DFT results

Formula  Space group  System  Theory  Remark  Result
Nb3WIr2Pt6  Pmm2  -  PBEsol  -  bulk modulus B0 296 GPa
Pd2Ta  Immm, orthorhombic  (015) surface plane  r2SCAN  -  surface energy γ 2.32 J m⁻²
AlTe6W3  Imm2, orthorhombic  -  HSE06  -  computed energy gap 1.25 eV
Mo6Ni3GaN2  P21  -  r2SCAN  -  shear modulus 132 GPa; elastic modulus (E) 343 GPa
CuO6W2  Immm, orthorhombic  -  r²SCAN+U  -  E_form -1.85 eV per atom
bismuth phosphate (BiPO4)  I41/amd, tetragonal  -  r2SCAN  -  net magnetization 0.00 Bohr magnetons per atom
ordered In0.75Al0.25As  R3m, rhombohedral  -  HSE06  -  E_form -0.39 eV per atom
Ir3Si7  Im-3m, cubic  -  r2SCAN  -  D_calc 8.70 g/cc; formation energy with respect to competing phases 60 meV/atom; cohesive energy per atom 5.88 eV per atom
CsO5Ti2Tl  Cm, monoclinic  -  HSE06  -  computed energy gap 4.25 eV
O3Sr2Zn  Immm, orthorhombic  -  r2SCAN  -  computed energy gap 1.45 eV
AgAuSe  C2/m, monoclinic  -  HSE06  -  computed energy gap 1.05 eV
As6K14OZn3  R-3, rhombohedral  (3-1-21) surface plane  r²SCAN+rVV10  may be polar  surface energy γ 0.27 J m⁻²